Simulation summary

r2SCAN gives orthorhombic intermetallic CaNiIn2(0 0 1) (Cmcm) (3.8 Å film) a density of states N(E) averaged over approximately E_F ± 0.2 eV of 1.044 states/eV per atom.
HSE06 predicts that W2Se3Te (P3m1) has a computed maximum bandgap in the neighbourhood of the Fermi energy of 1.051 eV and a computed HOMO-LUMO gap of 1.051 eV.
vdW-DF2 predicts that SbNO (Cc) has an electron effective mass of 0.49 m₀.
HSE06 gives a V_Cu× center (next to 4 Al, 4 Cu and 4 Nb) in tetragonal intermetallic TaNbCu3Al3 (P4mm) (32-atom cell) a density of states N(E) averaged over approximately E_F ± 0.4 eV of 0.388 states/eV per atom.
LDA predicts that a neutral Y-on-Sc antisite in Mg14YSc (P4/mmm) (64-atom cell) has a density of states N(E) averaged over approximately E_F ± 0.4 eV of 0.458 states/eV per atom.
r2SCAN predicts that rhombohedral Cd2SnSiO6 (R3) has a cell length a of 5.211 Å and a c-axis lattice parameter of 14.82 Å.
r2SCAN gives orthorhombic scandium indium nitride Sc2InN (Cmcm) a density of states N(E) averaged over approximately E_F ± 0.2 eV of 0.656 states/eV per atom.
HSE06 gives a La_Ba center (14-fold site) in rhombohedral intermetallic Ba3Ag2 (R-3) (1 in 18) a substitutional energy of 0.2 eV.